Al3Ta [I4/mmm], added Ta atom, having taken the site of one Al, which it pushed off, D022 structure; r2SCAN + dilute-defect thermodynamics (remark: not checked against measurements; a host atom left its site as it relaxed; may not be converged with the cell's size); E_f,eff (low T, stoichiometric composition) 5.48 eV